Formula, Space group, Functional, Result
Am2KCl6, No. 162, r2SCAN+rVV10, total magnetic moment per atom 1.44 Bohr magnetons per atom
Pt4Sc5Ge6, No. 71, DFT-r2SCAN, electronic density of states N(EF) with SO coupling 0.26 per eV per atom
CmSi3N5, No. 19, DFT-r2SCAN, electron density-of-states effective mass 22 m_e; Nc at 300 K 2.6e+21 cm^-3; energy separation to the next conduction band of the same spin 0.00 eV; hole effective mass 3.4 m_e; effective hole mass for density of states calculations 3.4 m_e; 300 K effective density of valence-band states NV 1.6e+20 cm^-3
CuCs2As, No. 63, r2SCAN+rVV10, electron effective mass 0.42 m_e